First-principles data

Within SG4, Ge2SeS3 in #26 (remark: doubtful: it includes the strain energy of another functional's geometry) is found to have a formation energy of -0.02 eV atom⁻¹.
RhPd3Cu4 in I4/mmm was studied in GGA-PBEsol, where its electronic DOS in a window of about ±0.2 eV centered on the Fermi energy equals 1.528 states/eV per atom, its G_H equals 36.21 GPa, its Hill Young's modulus E_H equals 102.2 GPa, its second-order elastic constant C11 equals 300.8 GPa, its second-order elastic constant C12 equals 85.55 GPa and its second-order elastic constant C13 equals 192.2 GPa.
Within PET-OMat-S (machine-learned potential), intermetallic PdNi2In in #123 is found to have a lowest q = 0 optical phonon frequency ν_opt (minus sign if imaginary) of 108.4 cm^-1.
MgPd6Ga in P4/mmm was studied in HSE, where its lowest q = 0 optical phonon frequency ν_opt (minus sign if imaginary) equals 86.01 cm^-1.
Within GGA-PBEsol, LiIn5S4Se4 in #111 (uniaxial strain ∥ [110]: -2%) (remark: doubtful) is found to have a harmonic mean of the directional hole effective masses of 0.363 m_e.
CaPtGe2 (calcium platinum germanide) in #166 was studied in r²SCAN, where its electronic DOS in a window of about ±0.2 eV centered on the Fermi energy equals 0.288 states/eV per atom and its Fermi-surface average of v_F equals 7.958 10⁵ m/s.
MnFeSe2 (manganese iron selenide) in #115 (uniaxial strain ∥ [001]: -1.5%) was studied in r2SCAN+D3(BJ), where its electronic DOS in a window of about ±0.2 eV centered on the Fermi energy equals 0.479 states/eV per atom, its Fermi-surface average of v_F equals 3.658 10⁵ m/s, its spin polarisation near the Fermi level equals 1.54 %, its largest local spin magnetic moment μ_spin equals 2.779 Bohr magnetons, its strain energy per atom equals 0.681 meV per atom and its stress along the uniaxial loading direction (positive for tension) equals -0.728 GPa.
MgV2S4 in Fd-3m (spins parallel) was studied in GGA-PBEsol, where its net magnetization equals 0.57 μ_B/atom.